First-principles data

When an ultrathin sheet of VWS₂Se₂ (uniaxially strained in-plane by +4%, normal to a shortest lattice vector, remaining dimensions unchanged) is calculated with PBE (remark: doubtful), the work function Φ is 5.84 eV.
We ran PBEsol on an ultrathin sheet of TiSSe and found that its work function Φ is 5.50 eV.
We ran PBE+D3 on an ultrathin sheet of cadmium tin sulfide (CdSnS₃) (biaxial strain ε_∥ = +1.5%) (remark: doubtful) and found that its work function Φ is 6.53 eV.
We ran revPBE on an ultrathin sheet of titanium vanadium zirconium sulfide (TiVZrS₆) and found that its work function Φ is 5.65 eV.
We ran WC on an ultrathin sheet of C (biaxial strain ε_∥ = +0.8%) (remark: doubtful) and found that its work function Φ is 4.36 eV.
We ran WC on an ultrathin sheet of TiPtSe₂Te₂ (uniaxial Δa/a_0 = +4%, with a the shortest lattice vector) (remark: doubtful) and found that its work function Φ is 4.41 eV.
When a sheet of TaWS2Se2 (+0.5% biaxial strain in its plane) is calculated with PW91 (remark: doubtful), the work function Φ is 5.73 eV.
When a sheet of HfPtSe10 is calculated with PBE (remark: doubtful), the work function Φ is 5.33 eV.
When an ultrathin sheet of VPbPCl is calculated with BLYP (remark: doubtful), the work function Φ is 3.31 eV.
When a sheet of TaNbS2Se2 is calculated with AM05, the work function Φ is 4.91 eV.
When a sheet of SnHfS2Se2 is calculated with PBEsol (remark: doubtful), the work function Φ is 6.00 eV.
When an ultrathin sheet of ordered PdSe₀.₅Te₀.₅ (at the lattice parameters of Mn₂SeTe) is calculated with HSEsol (remark: doubtful: this k-mesh is coarse for a metal), the work function Φ is 5.15 eV.
When an ultrathin sheet of molybdenum telluride (MoTe₂) is calculated with PBEsol, the work function Φ is 4.56 eV.
We ran PBEsol on an ultrathin sheet of ordered Zr₀.₅Ti₀.₅Te₂ and found that its work function Φ is 4.87 eV.
We ran LDA on an ultrathin sheet of As (biaxial strain ε_∥ = -1%) and found that its work function Φ is 4.17 eV.
When a sheet of TaMoS4 is calculated with LDA, the work function Φ is 6.09 eV.
When an ultrathin sheet of HfSeTe is calculated with PBEsol, the work function Φ is 4.84 eV.
When a sheet of VMo2S6 (on the lattice of VSn2S6) is calculated with revPBE, the work function Φ is 5.78 eV.
When an ultrathin sheet of TiZrPTe₂ is calculated with PBEsol, the work function Φ is 5.03 eV.
We ran r2SCAN on an ultrathin sheet of TaMoSe₃Te (biaxial strain ε_∥ = +2%) (remark: doubtful) and found that its work function Φ is 5.59 eV.
When an ultrathin sheet of ordered W₀.₅Mo₀.₅Te₂ (biaxial strain ε_∥ = +1.2%) is calculated with PBE, the work function Φ is 4.49 eV.
We ran PBEsol on an ultrathin sheet of ordered Hf₀.₅Zr₀.₅Se₁.₅Te₀.₅ (biaxial strain ε_∥ = +1%) and found that its work function Φ is 5.01 eV.
When an ultrathin sheet of zinc indium sulfide (Zn₂In₂S₅) is calculated with LDA (remark: doubtful), the work function Φ is 4.03 eV.
We ran PBE on a sheet of ReMoS4 (+0.8% uniaxial strain in its plane, at right angles to a shortest lattice vector) and found that its work function Φ is 4.33 eV.